[r²SCAN on HSE06 geometries] 4H-silicon carbide (P6_3mc), substitutional vanadium on the Si site adjacent to substitutional Cl on the C site, 4H polytype, charge +1, spin 3/2, on the quasi-cubic site of C and the quasi-cubic site of Si, about Cs symmetry, nucleus: Si with 4 C at 1.88 to 1.90 Å, 5.62 Å from the atom with the most spin (remark: the isotropic part lacks core polarization): ²⁹Si isotropic hyperfine coupling constant = -28.9 MHz, anisotropic ²⁹Si hyperfine constant b (A∥ = a + 2b) = -0.66 MHz